Computed values

ωB97X-D3(BJ) run on gaseous Ru(acac)2(CO)2⁻, doublet, anion of: bis(acetylacetonato)dicarbonylruthenium finished: smallest ∠(O–Ru–O) = 78 deg, largest O–Ru–O bond angle = 150 deg